Calculated properties

formula & space group & system & theory & result \\
\hline
HfWTe & P4/nmm & - & r2SCAN+rVV10 & cell volume per atom 21.6 Å³ per atom \\
lithium tetrafluoroaluminate & Cmcm & - & r2SCAN meta-GGA & net spin moment 0.00 μ_B/atom \\
Rb₄BiSnI₃ & R3m & - & r2SCAN+rVV10 & density ρ 4.33 g/cm3; energy relative to competing phases 40 meV/atom; atomization energy per atom 2.74 eV atom⁻¹ \\
TiIBr₂ & Cmcm & bands: r2scan & constrained RPA (on r2SCAN's bands without spin) & on-site Coulomb repulsion U in the frontier d bands from constrained RPA 2.7 eV; JH (cRPA, frontier d bands) 0.37 eV; U/W (cRPA, frontier d bands) 2.68; ratio of the intersite electron-transfer energy cost to the hopping-induced orbital broadening 2.06 \\